| formula | space group | method | remark | enthalpy of formation [eV atom⁻¹] |
|---|---|---|---|---|
| Zn2Si | No. 166 | DFT-r2SCAN | - | 0.3 |
| NbZn2Ga | P4/mmm | DFT-PBEsol | - | -0.3 |
| ordered BeZn1.5Cd0.5S2Te | No. 1 | DFT-HSE06 | - | -0.8 |
| PdMgSn | F-43m | DFT-HSE06 | - | -0.6 |
| ordered AgInS1.5Se0.5 | No. 5 | DFT-r2SCAN | - | -0.6 |
| BeLi2GeSe4 | No. 82 | TM | - | -0.8 |
| ordered NiGa0.5Al0.5 | No. 123 | DFT-r2SCAN | - | -0.5 |
| ordered Ba1.5Sr0.5MgP2 | No. 8 | DFT-r2SCAN | - | -1.2 |
| Zn2MgS3 | No. 71 | DFT-PBEsol | - | -0.9 |
| Ga2IrCu | No. 225 | optB88-vdW | doubtful: it includes the strain energy of another functional's geometry | -0.1 |
| AlGeP | P3m1 | LAK | doubtful: it includes the strain energy of another functional's geometry | -0.4 |
| NbScO4 | No. 14 | r2SCAN+D3(BJ)-ATM | - | -3.3 |